First-principles data

| Crystal | Functional | Remark | Result |
|---|---|---|---|
| tetragonal Ba4As2O(001) with a cubic TiN(100) overlayer | r²SCAN+rVV10 | this method failed a lab check: work of separation | ideal work of separation 0.65 J m⁻² |
| tetragonal TiAlN2(001) [rock salt (100)]/orthorhombic InS(100) interface | r²SCAN+rVV10 with HSE06 band edges | this method failed a lab check: a barrier's change between two metals on one substrate | electron injection barrier 0.48 eV; hole injection barrier 1.41 eV |
| MgF2(110) covered by Al3Sc(111) | r²SCAN+rVV10 | - | vertical distance across the interface 2.10 Å |
| tetragonal MgF2(100) with a monoclinic Ir4Si5(001) overlayer | r²SCAN+rVV10 | this method failed a lab check: work of separation | ideal work of separation 0.59 J m⁻² |
| cubic GaAs(110) with a cubic BP(110) overlayer | r²SCAN+rVV10 | - | ideal work of separation 1.55 J m⁻²; shortest film–substrate distance 2.06 Å; interface dipole barrier 0.93 eV |
| RhSn2 on a 4H-SiC(0001) substrate | r²SCAN with HSE06 band edges | this method failed its lab check | electron injection barrier 1.62 eV; hole injection barrier 1.51 eV |
| cubic ZnTe(110) deposited on tetragonal CdSnP2(110), lattice match 2 | r²SCAN+rVV10 with HSE06 band edges | not checked against measurements | valence band step from the substrate to the film 0.24 eV; conduction band step from the substrate to the film 1.07 eV |
| cubic Ge(100) with a monoclinic Sr2Ru3O10(10-1) overlayer | r²SCAN+rVV10 | - | shortest film–substrate distance 1.76 Å; interface dipole barrier 0.60 eV |